Computed values

* CuCl on Al-terminated θ-CuAl2(001) with 5.5 preadsorbed Cu atoms per nm², 1.46 nm² cell: rev-vdW-DF2 (remark: an adsorbed state may be short-lived; the layer has a lower arrangement that the search missed) d_min(Cu–Al), adsorbate Cu to surface Al 2.40 Å, shortest bond from adsorbate Cu to surface Cu 2.44 Å, d_min(Cl–Al), adsorbate Cl to surface Al 2.28 Å, internal Cu-Cl bond length of the adsorbate 2.34 Å